Computed values

Q: What does r²SCAN give for an O atom (bonded to 2 Ga and 1 Zn; 3.18 Å from the defect) at an O vacancy holding one H (charge +1; as H on metal; the missing O was bonded to 2 Ga and 1 Zn; nearest metals Ga at 1.8 Å, Ga at 2.0 Å, Zn at 2.7 Å, Zn at 2.9 Å and Zn at 3.2 Å) in amorphous InGaZnO4 (cooled at 3 K/ps) (remark: such values missed their lab check; a learned potential made the glass)?
A: The ¹⁷O quadrupole coupling C_Q (eQV_zz/h) is 4.58 MHz and the EFG asymmetry parameter η is 0.60.